Simulation summary

HSE06@PBE run on Au₂O₃ (Fdd2) finished: calculated maximum gap around the Fermi energy = 2.418 eV, calculated occupied-unoccupied gap = 2.418 eV